Ba4 Cu1 O12 Sb3 in #229 / HSE06 / calculated band gap 0.2 eV
Au6 In2 La1 in #71 / r2SCAN / color coordinate L* 84 / CIE a* 0.00 / b* coordinate in CIELAB colour space 3 / chroma C* 3